r²SCAN predicts that Pb3GeSe4 [P4/mmm] has a length of lattice vector a of 4.286 Å, a lattice constant c of 12.14 Å, a density of 7.518 g/cm3 and a ⟨d_NN⟩ of 2.946 Å.
LDA predicts that Zn₄SeO₇ [F-43m] has a mean atomic volume of 12.0 Å³ per atom.
AM05 predicts that Ru3Pb2Se2 [R-3m] has a net magnetic moment μ of 0.14 μ_B/atom.
PBEsol predicts that ZrHf₂C₂N [P3m1] has a ρ_0λ along c of 22.01 10⁻¹⁶ Ω m².
PBEsol gives CuAu-I ordered InGaAs2 [P-4m2] a mean atomic volume of 25.4 Å³ per atom.
r²SCAN predicts that a 2D sheet of Bi₂S₃ (strained +2% along both in-plane axes) has a VBM depth below vacuum of 6.17 eV.
PBEsol gives ordered PtSn₀.₅Si₀.₅ [Pmn2₁] ((001) in-plane biaxial strain of -2%) (remark: doubtful) an E_strained − E_unstrained of 10.49 meV per atom.
PBE+D3(BJ) gives TiMoSe₄ [P-6m2] a calculated VBM–CBM gap of 0.00 eV.